At the transition-state theory on rev-vdW-DF2//r2SCAN+rVV10 level, tricarbonyl(trimethylenemethane)ruthenium adsorbed on a full inhibitor layer of dichlorodimethylsilane (bound by SiMe2Cl2 + H* → SiC2H6Cl* + HCl; 2.6 per nm²), less one molecule per cell, on NH2/NH-terminated amorphous Si3N4 (4.3 NH2/nm², 4.3 NH/nm²) (1.16 nm² supercell) (remark: not checked against measurements; one patch of a glass that a learned potential made; the slab has a lower form; with estimated vibrations) shows a log10 of the rate coefficient for molecular desorption in s⁻¹ at 150 °C of 12.7. At the GGA-PBEsol level, the C-decorated hcp Ru (8 -9 1 5)/(4 -3 -1 -15) 86° asymmetric GB (lowest-energy configuration found, 1.93 solute atoms/nm²) (remark: not checked against measurements) shows a mean solute segregation energy relative to the most stable bulk Ru site (negative for binding) of -1.62 eV. According to r2SCAN meta-GGA, an O vacancy holding one H in amorphous Ga-Zn oxide (Ga:Zn = 1:1) (charge -1, with H bonded to Ga at 1.59 Å, Zn at 2.18 Å, and 2.81 Å from the nearest O) (remark: a learned potential made the glass; this method's wavenumbers just missed their lab check) has a highest H vibrational frequency in the harmonic approximation of 1740 cm⁻¹ and a H Bader charge of -0.43 e. According to r2SCAN+rVV10//rev-vdW-DF2, the reaction MoO(NH3)Cl* → MoO(NH3)* + Cl* on Mo/N-terminated β-Mo2N(001) (remark: this method puts whole depositions too far uphill) has a ΔE_rxn (species adsorbed separately) of 0.63 eV.